DFT results

crystal & space group & case & expt. & functional & remark & result \\
\hline
MoMnN (molybdenum manganese nitride) & C2/c & - & - & PET-OMat-S (machine-learned potential) & - & V/N 11.0 A^3/atom \\
cubic AgNbO$_{3}$ & - & - & AgNbO3 (phase not stated): band gap 2.8 eV (approximate) & GW (G0W0@PBE) & - & calculated band gap E$_{g}$ 2.39 eV \\
C$_{2}$SiTi & P6$_{3}$mc & biaxially strained by +2% in the (0001) plane & - & PET-OMAD-S (machine-learned potential) & without LO-TO splitting & highest-frequency Γ mode without LO–TO splitting 768 cm-1 \\
H$_{2}$KO$_{3}$PTe & Cm & - & - & GGA-PBEsol & doubtful & orientationally averaged effective hole mass (harmonic average) 1.632 m0 \\
intermetallic TaW & Cmmm & - & - & GGA-PBE & - & D$_{calc}$ 17.79 g/cc; average nearest-neighbor distance ⟨d$_{NN}$⟩ 2.792 Å; unit-cell edge length a 3.241 Å; unit-cell parameter b 4.621 Å; c lattice constant 4.547 Å; avg. NN distance at the W site (8 neighbors) 2.807 Å \\
MoSb (molybdenum antimonide) & Pm$\bar{3}$m & - & - & r²SCAN & - & elastic stiffness constant C$_{44}$ 88.42 GPa; polycrystalline Poisson's ratio ν (Hill average) 0.276; polycrystalline longitudinal sound velocity 5.421 km/s; polycrystalline shear wave velocity 3.016 km/s; Debye temperature Θ$_{D}$ from the average sound velocity 381.3 K \\
Ti$_{2}$Pt$_{3}$Se$_{10}$ (titanium platinum selenide) & P$\bar{3}$m1 & biaxially strained by +1.2% in the (0001) plane & - & GFN1-xTB (tight binding) & - & V/N 19.0 A^3/atom \\
S$_{3}$Sb$_{2}$ & R$\bar{3}$m & - & - & optB88-vdW & - & elastic stiffness constant C$_{33}$ 47.40 GPa; elastic stiffness constant C$_{44}$ 27.25 GPa \\
pyrite-type IrSe$_{2}$ & - & - & - & GGA-PBE & - & D$_{calc}$ 10.27 g/cc; average nearest-neighbor distance ⟨d$_{NN}$⟩ 2.520 Å; unit-cell edge length a 6.095 Å; avg. NN distance at the Ir site (6 neighbors) 2.520 Å \\
Ni$_{3}$Sn$_{2}$Sb$_{2}$ (nickel tin antimonide) & Cm & - & - & PET-OMat-S (machine-learned potential) & - & bulk elastic modulus 98 GPa \\
MgSe & P63mc & - & - & GGA-PBE & - & static ε$_{r}$ 7.3 \\
intermetallic Au$_{2}$AgIn & P$\bar{6}$m2 & - & - & GGA-PBE & - & N(E) within ~0.2 eV of E$_{F}$ 0.255 states/eV per atom; mean Fermi velocity ⟨v$_{F}$⟩ 10.26 10⁵ m/s \\